[r2SCAN+U with the gap of HSE06, with independent particles] spinel MnFe2O4 in Fd-3m, #227, gap: HSE06, wavelength: 264, period: 106, width: 32, height: 160: film's refractive index n at 264 nm = 1.89, film's extinction coefficient k at 264 nm = 1.22